Calculated properties

[rev-vdW-DF2] dissociation of adsorbed H₂ into 2 H adatoms on Ir(211) at a Cp coverage of 2.2 nm⁻², surface cell area 1.82 nm² (remark: this method missed its lab check on clean surfaces' barriers; the saddle is mainly another motion than the bond's breaking; the clean surface's value is doubtful; the clean surface's cell may differ in width): energy of the transition state less that on the clean surface, both relative to the gas = -0.06 eV
[r²SCAN+rVV10] α-cristobalite SiO2(101) with 4.9 single silanols per nm², reaction Y-O-H* + LaCp3 → Y-O-La(C5H5)2* + CpH (next cycle's ligand exchange; following O-H* + YCp3 → O-Y(C5H5)2* + CpH and then O-Y(C5H5)2* + H2O → O-Y(C5H5)(OH)* + CpH and then O-Y(C5H5)(OH)* + H2O → O-Y(OH)2* + CpH; the grafted Y is bonded to three O and one OH of the surface), 1.63 nm² cell (remark: a surface group had already gained or lost an atom, unlike in the equation; the starting fragment isn't quite the equation's): zero-point correction to the activation barrier (from the adsorbed state) = -0.09 eV, zero-point correction to the transition-state energy (relative to the separated reactants) = -0.07 eV, zero-point correction to the adsorption energy before reaction = 0.01 eV, zero-point correction to the reaction energy (from the separated reactants to the separated products) = 0.01 eV
[HSE06] O-site N in amorphous Ga-Zn mixed oxide ([Ga]:[Zn] = 1:2), at an O position whose bonds measured 1.86 and 1.88 Å to Ga and 1.96 Å to Zn before the defect was introduced (remark: a learned potential made the glass; not checked against measurements, and a related check on crystals missed; the RPA puts such levels lower in energy; one site in one model): transition level below conduction band (+1/-1) = 1.41 eV
[ωB97M-V on a saddle from the learned potential OrbMol-v2] the gas-phase silylation Sb(N(CH3)2)3 + Si2H6 → Sb(N(CH3)2)2(SiH3) + SiH3N(CH3)2 (remark: not checked against measurements; DFT didn't confirm this saddle): transition-state electronic energy relative to the separated reactants (singlet path) = 98.0 kJ/mol
[rev-vdW-DF2] pristine W(110) slab, band of the bend of CH bonded to two C and W (mixed with the C-C stretch of CH bonded to two C and W; the 7th highest in wavenumber of 7 such; 3 modes per cell) at the reacting site after the step aniline → NHPh* + H* (aniline dissociates at a bond to H), cell area 1.1 nm² (remark: such values missed their lab check in r2SCAN+rVV10; the product may have lower forms): harmonic wavenumber (intensity-weighted mean) = 696 cm-1
[r²SCAN molecular dynamics] Si(111) with singly terminated top-layer atoms (7.8 per nm² carrying I instead of H, any others keeping H), recoil ejection of SiI from the surface, center-of-mass impulse on SiI along the outward normal, with its Si atom 2.45 Å below the highest atom and 3 Si-Si bonds to the substrate, cell area 1.15 nm², T = 0 K (remark: this method missed its lab check on differences between elements' cohesive energies; a weaker kick already tears the group apart; the threshold for a recoil of one of its atoms alone could be quite different): threshold recoil energy (at which the Si leaves as Si) = 28.3 eV
[optB88-vdW//rev-vdW-DF2] Al(iPr-amd)Cl2 adsorbed on Al/Cu-terminated θ-CuAl2(101), iPr-amd: N,N'-diisopropylacetamidinate (remark: the same calculation in rev-vdW-DF2 missed its lab check): adsorption energy (negative if bound) = -1.24 eV, formation energy (against Al(s), CH4(g), NH3(g), HCl(g) and H2(g)) = 1.40 eV
[r²SCAN+rVV10] monoclinic HfO₂(001) after fluorination, with 7.6 F atoms/nm² in bridge sites, Zn atom (bonded to 2 C, and to O of the surface) of intact adsorbed ZnEt2, θ = 0.95 nm⁻² (remark: one of several forms of this termination; the surface is metastable, as it has a lower form): shortest bond length Zn-C = 1.94 Å, longest bond length Zn-C = 2.02 Å, bond length Zn-O (to the surface) = 2.06 Å, height above the adsorbate-free surface's top heavy atom = 1.7 Å
[r²SCAN on r²SCAN+rVV10 geometries] hydroxylated bixbyite Y₂O₃(111) surface with 3.1 bridging OH groups per nm², surface O atom (bonded to 3 Y, and to Al of the adsorbate; 0.3 Å below the adsorbate-free surface's top heavy atom) beside the adsorbed product of the step O-H* + AlMe3 → O-AlMe2* + CH4, θ = 0.52 nm⁻² (remark: the product may have lower forms): Bader charge of O (ground state) = -1.56 e, Bader charge of O (with the core hole, counting its charge) = -0.91 e
[binary-encounter-Bethe (BEB) theory on G0W0 levels//ωB97X-D3(BJ)] gaseous GeEt4, name: tetraethylgermane (remark: not checked against measurements): electron-impact ionization rate coefficient (Maxwellian electrons, kT = 2 eV) = 6.7e-16 m³/s, electron-impact ionization rate coefficient (Maxwellian electrons, kT = 3 eV) = 5.7e-15 m³/s, electron-impact ionization rate coefficient (Maxwellian electrons, kT = 5 eV) = 3.8e-14 m³/s, electron-impact ionization rate coefficient (Maxwellian electrons, kT = 10 eV) = 2e-13 m³/s
[HSE06 on r²SCAN geometries] amorphous In-Ga oxide (In:Ga = 3:1), In atom (with a share of the trapped electrons; neighbours O at 2.18, 2.22, 2.24 and 2.26 Å; nearest metal In at 2.94 Å; 1.61 Å from the defect) at an O vacancy (charge 0; the missing O was bonded to 3 In; nearest metals In at 1.6 Å, In at 1.8 Å, In at 2.3 Å, Ga at 3.6 Å and In at 3.8 Å) (remark: such values missed their lab check, which had only other elements; a learned potential made the glass; the sign means little, as η is near 1): quadrupole coupling C_Q of ¹¹⁵In = -172 MHz, field-gradient asymmetry η = 0.89
[HSE06] alpha-Al2O3 (R-3c), Y on Al's site next to a vacancy of O, charge -1, spin 1/2, about C1 symmetry, nucleus: Al with 5 O at 1.87 to 2.05 Å, 3.03 Å from the atom with the most spin (remark: the isotropic part lacks core polarization): principal ²⁷Al hyperfine value (smallest in size) = -83.1 MHz, principal ²⁷Al hyperfine value (middle in size) = -86.2 MHz, principal ²⁷Al hyperfine value (largest in size) = -94.9 MHz